DFT (PBEsol) predicts that bcc Mo Σ17 (1 $\bar{5}$ 5)/($\bar{7}$ $\bar{1}$ 1) asymmetric grain boundary (61.9°) with interstitial O (site no. 2 of 60 in order of increasing energy from a machine-learning potential, 0.71 solutes per nm²) (remark: not checked against measurements) has a segregation energy E$_{seg}$, referenced to the lowest-energy site in bulk Mo (negative means segregation is favorable) of -2.47 eV.